Compound; Case; Theory; Remark; Average adatom–adatom binding energy per atom of the cluster, isolated-adatom reference (positive = attractive) [eV]; Energy per atom relative to the bulk metal [eV]; Average binding energy per atom of the supported cluster, free-atom reference (positive = bound) [eV]; Dissociation energy into adsorbed 4-atom and 2-atom clusters [eV]; Dissociation energy into adsorbed 3-atom and 3-atom clusters [eV]
W_6/β-Si3N4(0001) (bare surface); lowest total energy among the structures sampled, no cluster-surface reaction; rev-vdW-DF2; "the same calculation in r2SCAN+rVV10 missed its lab check; rests on an intact structure that is metastable against reacting with the surface; the surface is metastable, as it has a lower form"; -0.01; 1.69; 7.04; -1.02; -1.52